Compound	System	Method	Remark	Ga 2p XPS binding energy shift vs. the mean over Ga atoms in the defect-free film [eV]
a-InGaZnO$_4$ (low density, 4.75 g/cc)	Ga atom (with a share of the trapped electrons; neighbours O at 1.88, 1.89 and 2.04 Å; nearest metal Zn at 2.87 Å; 1.6 Å from the defect) at an O vacancy (charge 0; the missing O was bonded to 1 In, 2 Ga and 1 Zn; nearest metals Ga at 1.6 Å, In at 2.1 Å, Ga at 2.2 Å, Zn at 2.5 Å and Ga at 2.9 Å)	LAK ΔSCF on r²SCAN geometries	not checked against measurements; a learned potential made the glass	-0.87